First-principles data

Y5Si3 [P63/mcm]
functional: optB88-vdW
DOS within ~0.4 eV of EF: 0.668 states/eV per atom

Ca2CuGe2 [C2/m]
functional: DFT-PBEsol
DOS within ~0.4 eV of EF: 0.345 states/eV per atom

V4AlS8 [F-43m]
functional: hybrid DFT (HSE06)
DOS within ~0.4 eV of EF: 0.472 states/eV per atom

La₂Ni₄AgP₃ [P4̄m2, No. 115], Niᵢ[0], 30-atom supercell
functional: r2SCAN+rVV10
DOS within ~0.4 eV of EF: 0.498 states/eV per atom

Rh₄Co [I4/m, No. 87], Co(Rh)[0], 30-atom supercell
functional: hybrid DFT (HSE06)
DOS within ~0.4 eV of EF: 0.642 states/eV per atom
spin polarization near the Fermi level: 4.90 %
net magnetic moment of the simulation cell (spin only): 23.93 μ_B
largest local magnetic moment (spin contribution): 2.484 μ_B

V₉W₄ [R3̄m, No. 166], Va(V)[0] (6-fold site), 52-atom supercell
functional: optPBE-vdW
DOS within ~0.4 eV of EF: 0.983 states/eV per atom

PdF₃ [P321, No. 150]
functional: DFT (r2SCAN)
DOS within ~0.4 eV of EF: 0.363 states/eV per atom

1T-HfTe₂ [P3̄m1, No. 164], Nb(Hf), substituted fraction x = 1/9
functional: HSE06+D3(BJ)
DOS within ~0.4 eV of EF: 0.251 states/eV per atom

TaRhNi4 [F-43m], neutral Ta vacancy, 24-atom cell
functional: hybrid DFT (HSE06)
DOS within ~0.4 eV of EF: 0.538 states/eV per atom
spin polarization near the Fermi level: -46.79 %
net magnetic moment of the simulation cell (spin only): 9.541 μ_B
largest local magnetic moment (spin contribution): 0.656 μ_B

SrAg₂AlSe₄ [I222, No. 23]
functional: DFT-PBEsol
DOS within ~0.4 eV of EF: 0.283 states/eV per atom

Mn₂Pd₄SnSb [R3̄m, No. 166], Pb(Sb), substituted fraction x = 1/4
functional: r2SCAN+rVV10
DOS within ~0.4 eV of EF: 0.390 states/eV per atom
spin polarization near the Fermi level: -7.04 %
net magnetic moment of the simulation cell (spin only): 35.37 μ_B
largest local magnetic moment (spin contribution): 4.300 μ_B

Co₄Ag₅Cu₃ [P3m1, No. 156]
functional: DFT-PBEsol
DOS within ~0.4 eV of EF: 0.714 states/eV per atom
spin polarization near the Fermi level: -55.18 %
largest local magnetic moment (spin contribution): 1.782 μ_B

AuAsTe₄ [C2/m, No. 12], Teᵢ[0], 36-atom supercell
functional: hybrid DFT (HSE06)
DOS within ~0.4 eV of EF: 0.427 states/eV per atom

CsFe₂SbP [Cmcm, No. 63]
functional: DFT-PBEsol
DOS within ~0.4 eV of EF: 0.849 states/eV per atom
spin polarization near the Fermi level: -53.66 %
largest local magnetic moment (spin contribution): 0.729 μ_B

MgPt6Ga [P4/mmm], Al substituting for Pt (next to 4 Mg and 8 Pt), 1 in 24
functional: vdW-DF3-opt1
DOS within ~0.4 eV of EF: 0.621 states/eV per atom

Y₆InTe₅ [C2/m, No. 12], v(Y)[0] (site 1 of 2), 36-atom supercell
functional: r2SCAN+SOC
DOS within ~0.4 eV of EF: 0.357 states/eV per atom

Ta₄Mo₃ [I4/mmm, No. 139], Hf(Ta) (14-fold site), substituted fraction x = 1/20
functional: N12
DOS within ~0.4 eV of EF: 0.960 states/eV per atom

NbWSe₂Te₂ [Cm, No. 8]
functional: DFT (r2SCAN)
DOS within ~0.4 eV of EF: 0.567 states/eV per atom

TiV2Ir [F-43m], neutral Ti-on-V antisite (next to 4 Ti and 4 V), 32-atom cell
functional: vdW-DF2
DOS within ~0.4 eV of EF: 0.880 states/eV per atom

Co₇Pd₃Ni₂ [Amm2, No. 38], Cu(Pd) (next to 6 Co, 2 Ni and 4 Pd), substituted fraction x = 1/9
functional: DFT (r2SCAN)
DOS within ~0.4 eV of EF: 0.889 states/eV per atom
spin polarization near the Fermi level: -68.90 %
net magnetic moment of the simulation cell (spin only): 45.98 μ_B
largest local magnetic moment (spin contribution): 2.018 μ_B

ZrMoN₂ [P6̄m2, No. 187], P(N) (next to 3 Mo and 2 Zr), substituted fraction x = 1/16
functional: DFT (r2SCAN)
DOS within ~0.4 eV of EF: 0.415 states/eV per atom

TaPtTe5 [P21/m], neutral Ta interstitial, 28-atom cell
functional: r2SCAN+D3(BJ)
DOS within ~0.4 eV of EF: 0.309 states/eV per atom

Mo₃ReS₄Se₄ [P3m1, No. 156]
functional: TM
DOS within ~0.4 eV of EF: 0.340 states/eV per atom

VMoS₂Se₂ [Cm, No. 8]
functional: r2SCAN+D3(BJ)
DOS within ~0.4 eV of EF: 0.186 states/eV per atom
spin polarization near the Fermi level: -47.04 %
largest local magnetic moment (spin contribution): 1.005 μ_B

Cs₂Cd₂AsBi [P4mm, No. 99], v(As)[0], 24-atom supercell
functional: SG4
DOS within ~0.4 eV of EF: 0.181 states/eV per atom

CoNi₅S₈ [F4̄3m, No. 216]
functional: DFT (LDA)
DOS within ~0.4 eV of EF: 0.604 states/eV per atom

Sc₂HfN₂ [R3̄m, No. 166], v(N)[0], 35-atom supercell
functional: hybrid DFT (HSE06)
DOS within ~0.4 eV of EF: 0.457 states/eV per atom

YZr₁₁ [P6/mmm, No. 191]
functional: DFT (LDA)
DOS within ~0.4 eV of EF: 1.326 states/eV per atom

Zr₄CuN₂ [P2₁/m, No. 11]
functional: vdW-DF
DOS within ~0.4 eV of EF: 0.516 states/eV per atom

NbWRu₂O₈ [Pmmm, No. 47], v(O)[0] (next to 2 Ru and 1 W), 36-atom supercell
functional: HLE17
DOS within ~0.4 eV of EF: 0.581 states/eV per atom

ordered In₁.₅Ga₁.₅S₄ [Imm2, No. 44]
functional: DFT-PBEsol
DOS within ~0.4 eV of EF: 0.275 states/eV per atom

ordered PtSe₁.₆Te₀.₄ [P3m1, No. 156], v(Se)[0] (site 8 of 8), 45-atom supercell
functional: HSEsol
DOS within ~0.4 eV of EF: 0.213 states/eV per atom